- ordered Zr0.5Ti0.5O2 (#125): GLLB-SC (remark: doubtful) hole effective mass mh* harmonically averaged over directions 4.817 m₀
- LuTaO4 (#119): r2SCAN meta-GGA (remark: doubtful: it includes the strain energy of another functional's geometry) formation energy -3.56 eV per atom
- LiBiTi2O6 (P4/mmm): WC (remark: doubtful: it includes the strain energy of another functional's geometry) formation energy -2.49 eV per atom
- Ba2ZrSnO6 (#123), -2.4% biaxial strain in the (110) plane: DFT (PBEsol) unit-cell parameter a 5.832 angstrom, length of lattice vector c 4.072 angstrom, ρ 6.966 g/cm³, average nearest-neighbor distance 2.206 angstrom, shortest Zr–neighbor distance in the first coordination shell 2.034 angstrom, longest Zr–X distance (X = first-shell neighbor) 2.106 angstrom
- Pb3AsPO8 (#160), at 4 GPa: r2SCAN meta-GGA (remark: doubtful) hole effective mass mh* harmonically averaged over directions 1.502 m₀
- Ta5N6 (#193), +1.6% uniaxial strain along [11-20], other dimensions held: DFT (PBE) strain energy per atom 4.387 meV per atom, uniaxial stress (tension positive) 7.980 GPa
- rutile (TiO2), +5.4% shear strain between [110] and [001]: GW (G₀W₀@LDA) computed electronic band gap 3.10 eV [experiment: unstrained TiO2 (rutile, P42/mnm): band gap = 3.0 eV]
- ordered Mg0.5Zn0.5O (#5), +1.5% uniaxial strain along [010]: MACE-MPA-0 (machine-learned potential) mean atomic volume 12.3 Å³/atom